Simulation summary

| Compound | System | Functional | Remark | Result |
|---|---|---|---|---|
| hydrogen interstitial defect in amorphous In-Ga-Zn oxide of metal composition In:Ga:Zn = 3:1:1 | 168-atom model no. 3 | DD-PBE0 + transition-state theory with r²SCAN prefactors | a learned potential made the glass; the activation energy is too high, to judge by measurements; corrected for the glass's own relaxation | Arrhenius Ea of defect diffusivity D, charge +1, 100–400 °C 1.21 eV; log10 of the Arrhenius prefactor of the diffusivity in cm²/s for charge +1 between 100 and 400 °C -1.2 |
| interstitial H in amorphous Ga-Zn-O with an Ga/Zn atomic ratio of 2/1 | 168-atom model no. 2 | r²SCAN + transition-state theory | a learned potential made the glass; the activation energy is too high, to judge by measurements | Arrhenius Ea of defect diffusivity D, charge +1, 100–400 °C 1.07 eV; log10 of the Arrhenius prefactor of the diffusivity in cm²/s for charge +1 between 100 and 400 °C -1.8 |
| interstitial hydrogen in amorphous InGaZnO4 quenched at 270 K/ps | 168-atom model no. 7 | HISS + transition-state theory with r²SCAN prefactors | a learned potential made the glass; the activation energy is too high, to judge by measurements | Arrhenius Ea of defect diffusivity D, charge +1, 100–400 °C 1.39 eV; log10 of the Arrhenius prefactor of the diffusivity in cm²/s for charge +1 between 100 and 400 °C -0.7 |
| O-vacancy defect in a-In-Ga-Zn-O of metal composition In:Ga:Zn = 2:1:3 (atomic) | 162-atom model no. 2 | DD-PBE0 + transition-state theory with r²SCAN prefactors | a learned potential made the glass; not checked against measurements; corrected for the glass's own relaxation | Arrhenius Ea of defect diffusivity D, charge +2, 100–400 °C 0.90 eV; log10 of the Arrhenius prefactor of the diffusivity in cm²/s for charge +2 between 100 and 400 °C -0.5 |
| O-vacancy defect in a-In-Ga-Zn-O of metal composition In:Ga:Zn = 3:2:1 (atomic) | 174-atom model no. 2 | HISS + transition-state theory with r²SCAN prefactors | a learned potential made the glass; not checked against measurements; the highest saddle's energy is only estimated; corrected for the glass's own relaxation | Arrhenius Ea of defect diffusivity D, charge +2, 100–400 °C 1.69 eV; log10 of the Arrhenius prefactor of the diffusivity in cm²/s for charge +2 between 100 and 400 °C 0.3 |
| oxygen vacancy in amorphous In–Zn–O (In:Zn = 1:2) | 156-atom model no. 1 | r²SCAN + transition-state theory | a learned potential made the glass; not checked against measurements | Arrhenius Ea of defect diffusivity D, charge +2, 100–400 °C 1.49 eV; log10 of the Arrhenius prefactor of the diffusivity in cm²/s for charge +2 between 100 and 400 °C -1.1 |
| an O vacancy in amorphous In-Ga-Zn oxide (In:Ga:Zn = 2:1:1) | 171-atom sample no. 1 | HSE06 + transition-state theory with r²SCAN prefactors | a learned potential made the glass; not checked against measurements; corrected for the glass's own relaxation | Arrhenius Ea of defect diffusivity D, charge +2, 100–400 °C 1.45 eV; log10 of the Arrhenius prefactor of the diffusivity in cm²/s for charge +2 between 100 and 400 °C -0.5 |
| oxygen vacancy in amorphous In–Ga–O (In:Ga = 1:2) | 180-atom model no. 4 | HISS + transition-state theory with r²SCAN prefactors | a learned potential made the glass; not checked against measurements; corrected for the glass's own relaxation | Arrhenius Ea of defect diffusivity D, charge +2, 100–400 °C 1.53 eV; log10 of the Arrhenius prefactor of the diffusivity in cm²/s for charge +2 between 100 and 400 °C -1.1 |